Computed values

r2SCAN shifted to the HSE06 gap gives glaserite-type K3Na(SeO4)2 in P-3m1 a direct optical absorption onset E_onset at 1 μm⁻¹ of 6.76 eV, a theoretical blueshift of the absorption onset from the bandgap of 0.80 eV, a direct optical absorption onset E_onset at 10 μm⁻¹ of 7.12 eV, an α at 589 nm (direct transitions only) of 0.00 per μm and a limiting efficiency of a 0.5-micrometre-thick solar cell based on the direct absorption spectrum of 0.0 %.
r2SCAN+U shifted to the HSE06 gap gives VOF2 in P21/c a direct optical absorption onset E_onset at 1 μm⁻¹ of 4.74 eV, a theoretical blueshift of the absorption onset from the bandgap of 1.05 eV, a direct optical absorption onset E_onset at 10 μm⁻¹ of 5.67 eV, an α at 589 nm (direct transitions only) of 0.00 per μm and a limiting efficiency of a 0.5-micrometre-thick solar cell based on the direct absorption spectrum of 0.1 %.
r2SCAN shifted to the HSE06 gap gives Ca2SiO3Cl2 in I4/m a direct optical absorption onset E_onset at 1 μm⁻¹ of 6.98 eV, a theoretical blueshift of the absorption onset from the bandgap of 0.29 eV, a direct optical absorption onset E_onset at 10 μm⁻¹ of 7.45 eV, an α at 589 nm (direct transitions only) of 0.00 per μm and a limiting efficiency of a 0.5-micrometre-thick solar cell based on the direct absorption spectrum of 0.0 %.
r2SCAN shifted to the HSE06 gap gives BaGdSi4N7 in P63mc a direct optical absorption onset E_onset at 1 μm⁻¹ of 4.66 eV, a theoretical blueshift of the absorption onset from the bandgap of 0.62 eV, a direct optical absorption onset E_onset at 10 μm⁻¹ of 5.10 eV, an α at 589 nm (direct transitions only) of 0.00 per μm and a limiting efficiency of a 0.5-micrometre-thick solar cell based on the direct absorption spectrum of 0.0 %.
r2SCAN shifted to the HSE06 gap predicts that KNb3O8 in Cmcm has a direct optical absorption onset E_onset at 1 μm⁻¹ of 4.41 eV, a theoretical blueshift of the absorption onset from the bandgap of 0.29 eV, a direct optical absorption onset E_onset at 10 μm⁻¹ of 4.78 eV, an α at 589 nm (direct transitions only) of 0.00 per μm and a limiting efficiency of a 0.5-micrometre-thick solar cell based on the direct absorption spectrum of 0.0 %.
r2SCAN+rVV10 shifted to the HSE06 gap predicts that C8H12CuN6O4 in P-1 has a direct optical absorption onset E_onset at 1 μm⁻¹ of 3.68 eV, a theoretical blueshift of the absorption onset from the bandgap of 0.16 eV, a direct optical absorption onset E_onset at 10 μm⁻¹ of 3.73 eV, an α at 589 nm (direct transitions only) of 0.00 per μm and a limiting efficiency of a 0.5-micrometre-thick solar cell based on the direct absorption spectrum of 0.6 %.
r2SCAN shifted to the HSE06 gap predicts that CsK2Mg3H9 in R-3m has a direct optical absorption onset E_onset at 1 μm⁻¹ of 4.70 eV, a theoretical blueshift of the absorption onset from the bandgap of 1.02 eV, a direct optical absorption onset E_onset at 10 μm⁻¹ of 5.49 eV, an α at 589 nm (direct transitions only) of 0.00 per μm and a limiting efficiency of a 0.5-micrometre-thick solar cell based on the direct absorption spectrum of 0.0 %.
r2SCAN+rVV10 shifted to the HSE06 gap predicts that K2TlGaCl4 in P2/m has a direct optical absorption onset E_onset at 1 μm⁻¹ of 4.48 eV, a theoretical blueshift of the absorption onset from the bandgap of 0.14 eV, a direct optical absorption onset E_onset at 10 μm⁻¹ of 4.98 eV, an α at 589 nm (direct transitions only) of 0.00 per μm and a limiting efficiency of a 0.5-micrometre-thick solar cell based on the direct absorption spectrum of 0.0 %.
r2SCAN+rVV10 shifted to the HSE06 gap gives Ge(BF4)2 in C2 a direct optical absorption onset E_onset at 1 μm⁻¹ of 7.34 eV, a theoretical blueshift of the absorption onset from the bandgap of 0.05 eV, a direct optical absorption onset E_onset at 10 μm⁻¹ of 7.46 eV, an α at 589 nm (direct transitions only) of 0.00 per μm and a limiting efficiency of a 0.5-micrometre-thick solar cell based on the direct absorption spectrum of 0.0 %.
r2SCAN+U+rVV10 shifted to the HSE06 gap predicts that Na2CaMnBr6 in R3 has a direct optical absorption onset E_onset at 1 μm⁻¹ of 5.27 eV, a theoretical blueshift of the absorption onset from the bandgap of 0.04 eV, a direct optical absorption onset E_onset at 10 μm⁻¹ of 5.67 eV, an α at 589 nm (direct transitions only) of 0.00 per μm and a limiting efficiency of a 0.5-micrometre-thick solar cell based on the direct absorption spectrum of 0.0 %.
r2SCAN+U shifted to the HSE06 gap gives InUCl4 in C2/c a direct optical absorption onset E_onset at 1 μm⁻¹ of 2.88 eV, a theoretical blueshift of the absorption onset from the bandgap of 0.06 eV, a direct optical absorption onset E_onset at 10 μm⁻¹ of 3.05 eV, an α at 589 nm (direct transitions only) of 0.00 per μm and a limiting efficiency of a 0.5-micrometre-thick solar cell based on the direct absorption spectrum of 5.8 %.
r2SCAN+rVV10 shifted to the HSE06 gap gives C12H8Br2CoN4 in Pnnm a direct optical absorption onset E_onset at 1 μm⁻¹ of 3.33 eV, a theoretical blueshift of the absorption onset from the bandgap of 0.38 eV, a direct optical absorption onset E_onset at 10 μm⁻¹ of 4.33 eV, an α at 589 nm (direct transitions only) of 0.00 per μm and a limiting efficiency of a 0.5-micrometre-thick solar cell based on the direct absorption spectrum of 1.6 %.
r2SCAN shifted to the HSE06 gap predicts that AlOF in Pnma has a direct optical absorption onset E_onset at 1 μm⁻¹ of 8.18 eV, a theoretical blueshift of the absorption onset from the bandgap of 0.73 eV, a direct optical absorption onset E_onset at 10 μm⁻¹ of 8.86 eV, an α at 589 nm (direct transitions only) of 0.00 per μm and a limiting efficiency of a 0.5-micrometre-thick solar cell based on the direct absorption spectrum of 0.0 %.
r2SCAN+rVV10 shifted to the HSE06 gap predicts that Rb2LaCeS4 in P2/m has a direct optical absorption onset E_onset at 1 μm⁻¹ of 3.12 eV, a theoretical blueshift of the absorption onset from the bandgap of 0.09 eV, a direct optical absorption onset E_onset at 10 μm⁻¹ of 5.38 eV, an α at 589 nm (direct transitions only) of 0.00 per μm and a limiting efficiency of a 0.5-micrometre-thick solar cell based on the direct absorption spectrum of 2.5 %.
r2SCAN shifted to the HSE06 gap gives TlHoF6 in R-3 (remark: 4f levels left out) a direct optical absorption onset E_onset at 1 μm⁻¹ of 6.71 eV, a theoretical blueshift of the absorption onset from the bandgap of 0.60 eV, a direct optical absorption onset E_onset at 10 μm⁻¹ of 6.89 eV, an α at 589 nm (direct transitions only) of 0.00 per μm and a limiting efficiency of a 0.5-micrometre-thick solar cell based on the direct absorption spectrum of 0.0 %.
r2SCAN shifted to the HSE06 gap gives CaLa2ZrO6 in R3 a direct optical absorption onset E_onset at 1 μm⁻¹ of 6.14 eV, a theoretical blueshift of the absorption onset from the bandgap of 0.17 eV, a direct optical absorption onset E_onset at 10 μm⁻¹ of 6.34 eV, an α at 589 nm (direct transitions only) of 0.00 per μm and a limiting efficiency of a 0.5-micrometre-thick solar cell based on the direct absorption spectrum of 0.0 %.
r2SCAN+rVV10 shifted to the HSE06 gap gives FrHg3Cl7 in C2/m a direct optical absorption onset E_onset at 1 μm⁻¹ of 3.67 eV, a theoretical blueshift of the absorption onset from the bandgap of 0.22 eV, a direct optical absorption onset E_onset at 10 μm⁻¹ of 4.24 eV, an α at 589 nm (direct transitions only) of 0.00 per μm and a limiting efficiency of a 0.5-micrometre-thick solar cell based on the direct absorption spectrum of 0.7 %.
r2SCAN shifted to the HSE06 gap predicts that K3MgH5 in I4/mcm has a direct optical absorption onset E_onset at 1 μm⁻¹ of 4.51 eV, a theoretical blueshift of the absorption onset from the bandgap of 0.08 eV, a direct optical absorption onset E_onset at 10 μm⁻¹ of 5.09 eV, an α at 589 nm (direct transitions only) of 0.00 per μm and a limiting efficiency of a 0.5-micrometre-thick solar cell based on the direct absorption spectrum of 0.0 %.
r2SCAN shifted to the HSE06 gap predicts that YScO3 in P63cm has a direct optical absorption onset E_onset at 1 μm⁻¹ of 5.69 eV, a theoretical blueshift of the absorption onset from the bandgap of 0.81 eV, a direct optical absorption onset E_onset at 10 μm⁻¹ of 6.55 eV, an α at 589 nm (direct transitions only) of 0.00 per μm and a limiting efficiency of a 0.5-micrometre-thick solar cell based on the direct absorption spectrum of 0.0 %.
r2SCAN+rVV10 shifted to the HSE06 gap gives PaBr4 in I41/amd a direct optical absorption onset E_onset at 1 μm⁻¹ of 3.56 eV, a theoretical blueshift of the absorption onset from the bandgap of 0.54 eV, a direct optical absorption onset E_onset at 10 μm⁻¹ of 4.94 eV, an α at 589 nm (direct transitions only) of 0.00 per μm and a limiting efficiency of a 0.5-micrometre-thick solar cell based on the direct absorption spectrum of 1.4 %.
r2SCAN shifted to the HSE06 gap gives RbNH2SO3 in Pbca a direct optical absorption onset E_onset at 1 μm⁻¹ of 8.23 eV, a theoretical blueshift of the absorption onset from the bandgap of 1.04 eV, a direct optical absorption onset E_onset at 10 μm⁻¹ of 9.13 eV, an α at 589 nm (direct transitions only) of 0.00 per μm and a limiting efficiency of a 0.5-micrometre-thick solar cell based on the direct absorption spectrum of 0.0 %.
r2SCAN+rVV10 shifted to the HSE06 gap gives KNa2PuBr6 in R3 a direct optical absorption onset E_onset at 1 μm⁻¹ of 5.36 eV, a theoretical blueshift of the absorption onset from the bandgap of 1.83 eV, a direct optical absorption onset E_onset at 10 μm⁻¹ of 6.14 eV, an α at 589 nm (direct transitions only) of 0.00 per μm and a limiting efficiency of a 0.5-micrometre-thick solar cell based on the direct absorption spectrum of 0.1 %.
r2SCAN+rVV10 shifted to the HSE06 gap predicts that PbInBr2Cl in Cmcm has a direct optical absorption onset E_onset at 1 μm⁻¹ of 3.04 eV, a theoretical blueshift of the absorption onset from the bandgap of 0.24 eV, a direct optical absorption onset E_onset at 10 μm⁻¹ of 3.55 eV, an α at 589 nm (direct transitions only) of 0.00 per μm and a limiting efficiency of a 0.5-micrometre-thick solar cell based on the direct absorption spectrum of 5.0 %.
r2SCAN shifted to the HSE06 gap predicts that CsKPbO3 in C2/c has a direct optical absorption onset E_onset at 1 μm⁻¹ of 2.97 eV, a theoretical blueshift of the absorption onset from the bandgap of 0.11 eV, a direct optical absorption onset E_onset at 10 μm⁻¹ of 3.61 eV, an α at 589 nm (direct transitions only) of 0.00 per μm and a limiting efficiency of a 0.5-micrometre-thick solar cell based on the direct absorption spectrum of 4.8 %.
r2SCAN+rVV10 shifted to the HSE06 gap predicts that Rb3KNa2Br6 in C2/m has a direct optical absorption onset E_onset at 1 μm⁻¹ of 5.41 eV, a theoretical blueshift of the absorption onset from the bandgap of 0.02 eV, a direct optical absorption onset E_onset at 10 μm⁻¹ of 6.18 eV, an α at 589 nm (direct transitions only) of 0.00 per μm and a limiting efficiency of a 0.5-micrometre-thick solar cell based on the direct absorption spectrum of 0.0 %.
r2SCAN+rVV10 shifted to the HSE06 gap predicts that CH4LiN3 in P21/c has a direct optical absorption onset E_onset at 1 μm⁻¹ of 6.06 eV, a theoretical blueshift of the absorption onset from the bandgap of 0.25 eV, a direct optical absorption onset E_onset at 10 μm⁻¹ of 6.45 eV, an α at 589 nm (direct transitions only) of 0.00 per μm and a limiting efficiency of a 0.5-micrometre-thick solar cell based on the direct absorption spectrum of 0.0 %.
r2SCAN+rVV10 shifted to the HSE06 gap gives C18H15BrO3 in P21 a direct optical absorption onset E_onset at 1 μm⁻¹ of 3.95 eV, a theoretical blueshift of the absorption onset from the bandgap of 0.20 eV, a direct optical absorption onset E_onset at 10 μm⁻¹ of 4.22 eV, an α at 589 nm (direct transitions only) of 0.00 per μm and a limiting efficiency of a 0.5-micrometre-thick solar cell based on the direct absorption spectrum of 0.1 %.
r2SCAN shifted to the HSE06 gap predicts that SrAlPuO6 in P-31c has a direct optical absorption onset E_onset at 1 μm⁻¹ of 3.18 eV, a theoretical blueshift of the absorption onset from the bandgap of 0.27 eV, a direct optical absorption onset E_onset at 10 μm⁻¹ of 3.36 eV, an α at 589 nm (direct transitions only) of 0.00 per μm and a limiting efficiency of a 0.5-micrometre-thick solar cell based on the direct absorption spectrum of 3.6 %.
r2SCAN+rVV10 shifted to the HSE06 gap predicts that CeCmBr6 in Amm2 has a direct optical absorption onset E_onset at 1 μm⁻¹ of 5.37 eV, a theoretical blueshift of the absorption onset from the bandgap of 1.56 eV, a direct optical absorption onset E_onset at 10 μm⁻¹ of 6.31 eV, an α at 589 nm (direct transitions only) of 0.00 per μm and a limiting efficiency of a 0.5-micrometre-thick solar cell based on the direct absorption spectrum of 0.0 %.
r2SCAN+rVV10 shifted to the HSE06 gap gives K2TlSmI6 in R3 (remark: 4f levels left out) a direct optical absorption onset E_onset at 1 μm⁻¹ of 3.86 eV, a theoretical blueshift of the absorption onset from the bandgap of 0.11 eV, a direct optical absorption onset E_onset at 10 μm⁻¹ of 3.93 eV, an α at 589 nm (direct transitions only) of 0.00 per μm and a limiting efficiency of a 0.5-micrometre-thick solar cell based on the direct absorption spectrum of 0.1 %.
r2SCAN+rVV10 shifted to the HSE06 gap predicts that C8H18Cl2N2O2Zn in P-1 has a direct optical absorption onset E_onset at 1 μm⁻¹ of 6.74 eV, a theoretical blueshift of the absorption onset from the bandgap of 0.22 eV, a direct optical absorption onset E_onset at 10 μm⁻¹ of 7.35 eV, an α at 589 nm (direct transitions only) of 0.00 per μm and a limiting efficiency of a 0.5-micrometre-thick solar cell based on the direct absorption spectrum of 0.0 %.
r2SCAN shifted to the HSE06 gap gives CaHgO2 in R-3m a direct optical absorption onset E_onset at 1 μm⁻¹ of 4.44 eV, a theoretical blueshift of the absorption onset from the bandgap of 0.60 eV, a direct optical absorption onset E_onset at 10 μm⁻¹ of 4.59 eV, an α at 589 nm (direct transitions only) of 0.00 per μm and a limiting efficiency of a 0.5-micrometre-thick solar cell based on the direct absorption spectrum of 0.0 %.